Calculated properties

CaAg2TiS4 in I-4 / MACE-MPA-0 (machine-learned potential) / shear modulus (Hill average) 9.43 GPa / Young's modulus (Hill average) 26.43 GPa / elastic constant C11 52.90 GPa / elastic constant C12 37.97 GPa / elastic constant C13 41.67 GPa / elastic constant C33 56.47 GPa
Ti3In2Al in P4/mmm / HSEsol / volume 17.4 Å³/atom